Computed values

rev-vdW-DF2 gives the reaction SiF2N(CH3)2* → N(CH3)2* + SiF2* on Si/Ti-terminated Ti5Si3(0001) (remark: the program warned about an electronic state; the barrier may be too low, as DFT didn't follow the whole path) a dTS(N-Si), breaking bond of 3.37 Å, a modulus of the imaginary harmonic frequency of the transition structure on a rigid slab of 103 cm-1, a net atomic Bader charges summed over the adsorbate in the transition state of -1.27 e and an E_ZPE(TS) − E_ZPE(IS) of -0.06 eV.

rev-vdW-DF2 gives SiF3N(CH3)2* → N(CH3)2* + SiF3* on HfSi(210) (Si-term., b < c < a) (remark: DFT didn't follow the whole path) a dTS(N-Si), breaking bond of 2.48 Å, a modulus of the imaginary harmonic frequency of the transition structure on a rigid slab of 177 cm-1, a net atomic Bader charges summed over the adsorbate in the transition state of -0.94 e and an E_ZPE(TS) − E_ZPE(IS) of -0.06 eV.

rev-vdW-DF2 gives the decomposition of *SiH3N(CH3)2 to *N(CH3)2 and *SiH3 over ScSi(010) terminated by both Sc and Si (lattice constants c < a < b) (remark: the saddle has no imaginary mode on a rigid slab) a dTS(N-Si), breaking bond of 2.76 Å, a net atomic Bader charges summed over the adsorbate in the transition state of -1.17 e and an E_ZPE(TS) − E_ZPE(IS) of -0.07 eV.